{"compound": "orthorhombic silver metagermanate (Ag₂GeO₃)", "space_group": "P2₁2₁2₁", "system": "(001) slab", "method": "r²SCAN", "surface formation energy [J/m^2]": 0.76}
{"compound": "Sc3AuO", "space_group": "I4/mcm", "system": "(112) surface", "method": "r²SCAN", "surface formation energy [J/m^2]": 1.68}